Simulation summary

Sc3Hf2AlRh6 [#71] | optB88-vdW (remark: doubtful: it includes the strain energy of another functional's geometry) | mixing enthalpy with respect to Fm-3m ScHfRh2 and Fm-3m ScAlRh2 15.56 meV/atom